DFT results

## Bi3Te2Se (P3m1, No. 156), (0001) plane strained biaxially by -2.4%, remaining dimensions unchanged
PBE+D3(BJ) results
mean nearest-neighbor separation: 3.007 Å
shortest bond length from Te to its first coordination sphere: 3.029 Å
longest Te bond length in the first coordination shell: 3.348 Å

## HfTiO4 (Pmmm), +0.75% uniaxial strain along [010]
DFT (r2SCAN) results
calculated bandgap energy: 2.3 eV
observed: HfTiO4 (orthorhombic, Pbcn): optical gap 3.42 eV (nanostructure, nanocrystalline sputtered film, allowed indirect transition, optical transmission)

## SbTe3 (R3m)
AM05 results
V/N: 31 Å3/atom

## NbTaO5 (Pmc2_1, No. 26), (010) plane strained biaxially by +2.4%, remaining dimensions unchanged
PET-MAD-S 1.6 (machine-learned potential) results
strain energy E_s: 8.771 meV atom⁻¹
mean in-plane stress (negative in compression): 3.671 GPa

## Sn2Cu3Ni3 (Pmm2, No. 25), +1% biaxial strain parallel to (100)
DFT (PBEsol) results
density of electronic states g(E) within roughly 0.2 eV on either side of the Fermi level: 0.519 states/eV per atom
strain energy E_s: 1.702 meV atom⁻¹
mean in-plane stress (negative in compression): 2.226 GPa

## ordered Ge0.25Si0.75 (P3m1, No. 156), -3% biaxial strain parallel to (0001)
GFN1-xTB (tight binding) results
V/N: 22 Å3/atom

## NbTa2TiN4 (P2/m, No. 10)
MACE-MPA-0 (machine-learned potential) results
bulk elastic modulus: 298 GPa

## zinc-blende SiC, ε_[110] = +2%, uniaxial
GFN1-xTB (tight binding) results
hole effective mass (harmonic mean over directions): 0.731 m0
strain energy E_s: 4.821 meV atom⁻¹
uniaxial stress (tension positive): 6.833 GPa
observed: unstrained SiC (3C, F-43m): hole mass 0.45 m_e

## ordered Mg0.375Cd0.25Zn0.375S (Cmm2, No. 35), in the Mg3Cd2Zn3Se8 lattice
DFT (PBEsol) results
effective mass of electrons: 0.17 m0

## ordered Rb0.5Li0.5H (P4/mmm, No. 123)
PET-OMAD-S (machine-learned potential) results
minimum optical phonon frequency ω_min at the Γ point (imaginary modes negative): -532.8 cm^-1

## ordered Cd0.5Zn0.5S0.75Te0.25 (Pmmm, No. 47)
DFT-LDA results
heat of formation: -0.4 eV/atom

## Ni9Fe2Mn (Cmmm, No. 65), -1.5% biaxial strain parallel to (001)
DFT (PBEsol) results
longest Ni bond length in the first coordination shell: 2.486 Å
out-of-plane strain ε_⊥ for the (001) orientation: 1.691 %

## RbOH (Cmcm, No. 63), shear strain of +3% between the [010] and [001] directions
DFT (r2SCAN) results
mean nearest-neighbor separation: 1.554 Å
shortest bond length from Rb to its first coordination sphere: 2.735 Å
longest Rb bond length in the first coordination shell: 3.204 Å

## Co2Al (Fd-3m, No. 227)
DFT (PBE) results
density of electronic states g(E) within roughly 0.2 eV on either side of the Fermi level: 1.236 states/eV per atom
spin polarization near E_F: -54.17 %
largest local magnetic moment (spin contribution): 1.244 Bohr magnetons

## ordered Cs0.5Na0.5F (P4/mmm, No. 123)
DFT (PBEsol) results
V/N: 22 Å3/atom

## ScInGaAlO6 (R3)
PET-OMAD-S (machine-learned potential) results
V/N: 10 Å3/atom

## PtMnTe2 (Pmma, No. 51)
hybrid DFT (HSE06) results
largest local magnetic moment (spin contribution): 4.031 Bohr magnetons

## LaLiOS (P4/nmm)
vdW-DF-cx results
V/N: 17 Å3/atom

## Rb2VGe3O9 (P63/m)
PBE+U results
magnetic moment: 0.0 μ_B/atom

## ordered PtS0.5Se1.5 (P2_1/m, No. 11), -1.5% [001] uniaxial strain, lateral dimensions fixed
DFT-LDA results
density of electronic states g(E) within roughly 0.4 eV on either side of the Fermi level: 0.236 states/eV per atom

## Mo3O (P-31c)
revTPSS results
density of electronic states g(E) within roughly 0.4 eV on either side of the Fermi level: 0.788 states/eV per atom

## MnZnS2 (Cm), -1% biaxial strain in the (010) plane
hybrid DFT (HSE06) results
magnetic moment: 0.0 μ_B/atom

## CoNiAs2 (P-3m1)
DFT (PBE) results
V/N: 14 Å3/atom

## NiBNP (P-6m2), +2.4% biaxial strain in the (0001) plane
DFT (r2SCAN) results
remark: doubtful
average Fermi velocity: 2.851 10⁵ m/s

## In3PSb2 (P3m1, No. 156)
revPBE results
density of electronic states g(E) within roughly 0.2 eV on either side of the Fermi level: 0.048 states/eV per atom

## Sn2TiS3Se3 (P3m1, No. 156), -2.4% biaxial strain parallel to (0001)
DFT-LDA results
density of electronic states g(E) within roughly 0.2 eV on either side of the Fermi level: 0.111 states/eV per atom

## ordered KCd0.5Zn0.5As (P-6m2, No. 187)
PET-MAD-S 1.6 (machine-learned potential) results
remark: doubtful: the cell is unstable against strain in DFT
arithmetic mean of the Voigt and Reuss shear moduli: 22.23 GPa
E_Hill: 54.71 GPa
elastic tensor component C11: 95.73 GPa
elastic tensor component C12: 33.00 GPa
elastic tensor component C13: 12.23 GPa
elastic tensor component C33: 37.76 GPa

## AgPb3 (I4/mmm), -1.5% biaxial strain in the (100) plane
DFT (PBEsol) results
unit-cell parameter c: 9.389 Å
D_calc: 11.43 g/cm^3
mean nearest-neighbor separation: 3.282 Å
shortest bond length from Ag to its first coordination sphere: 3.265 Å
longest Ag bond length in the first coordination shell: 3.415 Å
out-of-plane strain ε_⊥ for the (100) orientation: 2.650 %

## ordered TiSe0.5S0.5 (Imm2, No. 44), +1.5% biaxial strain parallel to (100)
PET-OMAD-S (machine-learned potential) results
strain energy E_s: 6.082 meV atom⁻¹
mean in-plane stress (negative in compression): 4.170 GPa

## Mo2Fe (P-3m1, No. 164), P-3m1-type order, 67% pairs of dissimilar atoms
vdW-DF-cx results
V/N: 14 Å3/atom

## NaLiS2 (P3m1), +1.5% biaxial strain in the (0001) plane, other dimensions held
GW (G0W0@PBE) results
calculated bandgap energy: 2.8 eV

## L10 FeNi (P4/mmm, No. 123), ε_[001] = -1.6%, uniaxial
SevenNet-0 (machine-learned potential) results
minimum optical phonon frequency ω_min at the Γ point (imaginary modes negative): 178.7 cm^-1